First-principles data

* CH<sub>3</sub>CH<sub>2</sub>CH<sub>3</sub>* on Si/Ti-terminated Ti<sub>5</sub>Si<sub>3</sub>(0001): detailed balance with unit sticking on optB88-vdW//rev-vdW-DF2 (remark: the same calculation in rev-vdW-DF2 missed its lab check on binding energies; the program warned about an electronic state) log10 k<sub>des</sub>(200 °C) in s⁻¹ 11.4, log10 k<sub>des</sub>(300 °C) in s⁻¹ 12.2, log10 k<sub>des</sub>(400 °C) in s⁻¹ 12.7
* surface-bound MoOBr<sub>4</sub> on silicon-terminated Mo<sub>5</sub>Si<sub>3</sub>(110): detailed balance with unit sticking on optB88-vdW//rev-vdW-DF2 (remark: the same calculation in rev-vdW-DF2 missed its lab check on binding energies) log10 k<sub>des</sub>(200 °C) in s⁻¹ -20.8, log10 k<sub>des</sub>(300 °C) in s⁻¹ -14.0, log10 k<sub>des</sub>(400 °C) in s⁻¹ -9.2